Computed values

We ran hybrid DFT (HSE06) on an arsenic-on-molybdenum substitution (AsMo) in 2H-molybdenum(IV) selenide and found that its dNN(As–Se) at q = +1 is 2.48 Å, its off-center displacement of As (charge state +1) is 0.70 Å, its dNN(As–Se) at q = 0 is 2.46 Å, its off-center displacement of As (charge state 0) is 0.61 Å, its dNN(As–Se) at q = -1 is 2.49 Å and its off-center displacement of As (charge state -1) is 0.57 Å.